Simulation summary

At the LDA level, a sheet of In3GaSe4 [Cm] (2 layers) (remark: doubtful) shows an E_vac − E_VBM of 5.72 eV.
At the HSEsol level, the (11-20) surface of V2AlN [P63/mmc] (4.3 Å film) shows a work function of 3.96 eV.